{"compound": "NaLaAuP", "space_group": "F-43m", "method": "r2SCAN meta-GGA", "hole mass (harmonic mean over directions) [m_e]": 0.494}